DFT results

GeAs (space group C2/c) by r2SCANh → average volume per atom 26.4 Å³/atom